Calculated properties

substitutional N at the O site in a-InGaZnO with In:Ga:Zn = 1:4:1, on a threefold-coordinated O site with Ga neighbors at 1.85, 1.91 and 2.01 Å in the pristine host by HSE06 (remark: a learned potential made the glass; not checked against measurements, and a related check on crystals missed; a single hole may be bound too weakly; one site in one model; includes a lasting rearrangement of the glass) -> E_c − ε(0/-) 1.20 eV, acceptor ionization energy (0/-) 1.49 eV
oxygen interstitial defect in a-Ga-Zn-O, Ga/Zn = 1/2, at a site where it rests at charge 0 as a peroxide ion, with O bonded to Ga at 1.97 Å, Zn at 2.29 Å, and O bonded to Zn at 2.05 Å, Ga at 2.11 Å, Zn at 2.21 Å by HSE06 (remark: a learned potential made the glass; not checked against measurements, and a related check on crystals missed; a single hole may be bound too weakly; one site in one model) -> E_c − ε(0/-) 0.52 eV, E_c − ε(-/2-) 1.70 eV, acceptor ionization energy (0/-) 2.27 eV, ε(-/2-) − E_v 1.09 eV